{"compound": "TlRbHgTe", "space_group": "F-43m", "method": "PBEsol", "lowest zone-centre optic mode frequency (negative when imaginary) [cm^-1]": 35.38, "absorption edge at α = 10 μm⁻¹ [eV]": 1.442, "reflectance at 589 nm [%]": 47.76, "index of refraction at 589 nm": 4.317, "imaginary refractive index (589 nm)": 2.187, "index of refraction at 193 nm": 0.694}